DFT results

formula	space group	theory	remark	calculated energy band gap [eV]
molybdenum sesquioxide	R-3c, #167	HSE06 hybrid DFT	-	0.4
Ti2BaSe5	R3m, #160	r2SCAN meta-GGA	-	0.0
W8Cu10O29	C2/m, #12	HSE06 hybrid DFT	-	1.1
Ba2CrMn2P2O2	I4/mmm	HSE06 hybrid DFT	-	1.5
AlGa2Ho4Si2	Amm2, #38	r2SCAN meta-GGA	4f levels left out	0.0
AlScCu2O4	P312, #149	r2SCAN meta-GGA	-	2.4
Ga2CoFe5	Pn-3m, #224	r2SCAN meta-GGA	-	0.0
CrN2	P-6m2	r2SCAN meta-GGA	-	0.6